crystal & symmetry & theory & result \\
\hline
Rb2C2O4 & P21/c & r2SCAN & electron m* at 2° relative to the a axis 2.1 mₑ; electron effective mass along the b axis 11 mₑ; effective mass of electrons at an angle of 2° to the normal of the ab plane 32 mₑ \\
F8 K6 Na1 & P-31m & HSE06 & theoretical energy gap for one spin direction 8.39 eV \\
Cs2Y2PuS6 & C2/m & r²SCAN+rVV10 & hole effective mass along b 1.5 mₑ; m_h* (∥ a) 1.9 mₑ; effective mass of holes along c* 16 mₑ \\
Br4 F2 In2 U1 & C2/m & r²SCAN+rVV10 & abs(C_Q) for Br 78.5 MHz; maximum bromine nuclear quadrupole resonance (NQR) frequency 40.3 MHz; principal EFG component V_zz at the F site 2.44 ×10²¹ V/m²; F quadrupolar asymmetry parameter η_Q 0.15 \\
Al9 Ir3 Sr2 & C2/c & r2SCAN & average Sr Bader charge 1.24 e; average Ir Bader charge -4.69 e; average Al Bader charge 1.29 e \\
Cu3NiF6 & C2/m & r²SCAN+U & principal EFG component V_zz at the Ni site -2.60 ×10²¹ V/m²; Ni quadrupolar asymmetry parameter η_Q 0.04; abs(C_Q) for Ni 10.2 MHz; maximum nickel nuclear quadrupole resonance (NQR) frequency 5.09 MHz \\
Cu1 Fe1 Zn1 & I4mm & r2SCAN & reflectance (λ = 450 nm) 48 %; reflectance (λ = 550 nm) 50 %; reflectance (λ = 633 nm) 63 %; reflectance (λ = 650 nm) 65 % \\
FeRhPdZn & F-43m & r2SCAN & formation energy from the elements -0.36 eV/atom \\